Calculated properties

- gaseous ReO2(OH), name: hydroxodioxorhenium: B2GP-PLYP-D3(BJ)//ωB97X-D3(BJ) (remark: not checked against measurements; spin-contaminated) vertical ionization energy 9.91 eV